First-principles data

Calculations on Lu₆Se₅ [C2/m] (+0.8% biaxial strain in the (001) plane) with PET-OMat-S (machine-learned potential) yield a ΔE vs. the undeformed cell of 0.929 meV atom⁻¹ and an average in-plane stress (tensile positive) of 0.777 GPa.
With vdW-DF2, we obtain for HgPb3Se2Te2 [Cmmm] an average volume per atom of 35 Å³ per atom.